Calculated properties

## PtZnSe2 in C2/m
PET-MAD-S 1.6 (machine-learned potential) results
softest optical mode frequency at q = 0 (negative if unstable): -47.66 cm-1

## NaLi$_2$F$_3$ in Immm, No. 71, at 4.5 GPa
PBE results
cell volume per atom: 9.5 A^3/atom

## rutile GeO$_2$, +2% biaxial strain in the (100) plane, other dimensions held
PBEsol results
hole effective mass (harmonic mean over directions): 1.401 mₑ
ΔE vs. the undeformed cell: 12.86 meV per atom
average in-plane normal stress (+ tensile, − compressive): 10.62 GPa

## BaSnZr$_2$O$_6$ in Pmm2, No. 25
PBEsol results
softest optical mode frequency at q = 0 (negative if unstable): 41.74 cm-1
one-third of the trace of the high-frequency dielectric tensor: 5.453
direction-averaged n(0): 2.335

## HfSi5N8 in I-4
PET-OMat-S (machine-learned potential) results
cell volume per atom: 10.7 A^3/atom

## β′-AgZn in Pm$\bar{3}$m, No. 221
revTPSS results
remark: doubtful; without LO-TO splitting
highest phonon wavenumber at q = 0 (without LO–TO splitting): 181 cm-1

## VSn2PtS8, sheet, +0.8% biaxial strain in its plane
PBEsol results
total magnetic moment per atom: 0.08 μB/atom

## InAlAsSb in Pmm2, No. 25
PBE results
softest optical mode frequency at q = 0 (negative if unstable): 66.07 cm-1

## ScCu$_3$In$_2$O$_6$ in C2/m, No. 12, +1% uniaxial strain along [010]
SevenNet-l3i5 (machine-learned potential) results
cell volume per atom: 13.9 A^3/atom

## Zr$_2$Sn$_3$S$_5$Se$_5$ in P3m1, No. 156, on the lattice of Ti2Sn3S5Se5
rev-vdW-DF2 results
average nearest-neighbor distance: 2.615 Å
⟨d$_{NN}$⟩ (Zr site, 6-fold coordination): 2.593 Å

## BaC$_2$ in P6/mmm, No. 191
PBEsol results
cell volume per atom: 11.9 A^3/atom

## SrCaSn in Pnma, No. 62
r2SCAN+D3(BJ) results
calculated lowest direct band-gap energy E$_{dir}$: 0.580 eV